We ran r2SCAN+rVV10 on a single Se atom on freestanding graphene with one N-substituted nanopore (six-carbon ring removed, all 6 rim C atoms replaced) (remark: not checked against measurements; roughly relaxed, and needn't be a minimum or a saddle) and found that its energy relative to the free atom (held at the neck of the widest channel) is -0.87 eV.
When one Au atom on free-standing monolayer GaSe with one Se vacancy in the upper face is calculated with r2SCAN+rVV10 (remark: this method missed its lab check; the highest hop lies on one face, not in the crossing), the energy of the transition state for crossing the sheet, with the free atom as zero is -0.72 eV, the energy relative to bulk Au at the transition state for passing through is 3.10 eV and the transition-state energy for passing through the sheet, relative to an adatom on the pristine sheet is 0.20 eV.
When single V atom on freestanding 1T-HfSe2 monolayer with two Se vacancies at nearest sites on opposite faces is calculated with r2SCAN+rVV10 (remark: this method missed its lab check; the top is a crossing of two electronic states; the empty opening is metastable), the energy of the transition state for crossing the sheet, with the free atom as zero is -2.52 eV, the energy relative to bulk V at the transition state for passing through is 2.39 eV and the transition-state energy for passing through the sheet, relative to an adatom on the pristine sheet is 0.48 eV.
When one Re atom on free-standing monolayer h-BN with a single B vacancy whose 3 rim atoms are replaced by O is calculated with RPBE on r2SCAN+rVV10 geometries (remark: the same calculation in r2SCAN+rVV10 missed its lab check; the top is a crossing of two electronic states; a second code binds it more weakly), the energy of the transition state for crossing the sheet, with the free atom as zero is 2.13 eV.